Computed values

crystal  space group  case  method  remark  result
MoRuIrO6  P3m1  +1% biaxial strain in the (0001) plane, other dimensions held  r²SCAN  -  lowest zone-center optical phonon frequency (negative if imaginary) 147.2 cm⁻¹
orthorhombic KInSe  Cmcm  -  HSE  -  lowest zone-center optical phonon frequency (negative if imaginary) 53.97 cm⁻¹
monoclinic MgV2O6  C2/m  under uniaxial strain of -3.6% in the [100] direction  r²SCAN  doubtful: a label or description may not fit the structure that was computed  lowest zone-center optical phonon frequency (negative if imaginary) 112.7 cm⁻¹; direction-averaged optical dielectric constant 4.008
tetragonal Ag8Al  I4/mmm  (110) in-plane biaxial strain of +1.5%  SevenNet-l3i5 (machine-learned potential)  -  lowest zone-center optical phonon frequency (negative if imaginary) 70.55 cm⁻¹